Computed values

GGA-PBE gives VNbC2 (#123) (at the lattice parameters of ZrNbC2) a Debye temperature ΘD from the average sound velocity of 662.8 K.
r2SCAN meta-GGA gives Cd2MgSSe2 (#119) a Debye temperature ΘD from the average sound velocity of 214.0 K.
GGA-PBE predicts that ε-zirconium(II) hydride (#139) has a Debye temperature ΘD from the average sound velocity of 370.1 K.
GGA-PBE predicts that HfZr2O6 (#71) has a Debye temperature ΘD from the average sound velocity of 557.3 K.